DFT results

Calculations on CH on the (0001) surface of ruthenium precovered with 5.9 iodine atoms per nm² (slab area 1.02 × 10⁻¹⁴ cm² per cell) with rev-vdW-DF2 yield a nearest-neighbour C_ads–Ru_surf distance of 1.97 Å and an internal C-H bond length of the adsorbate of 1.10 Å.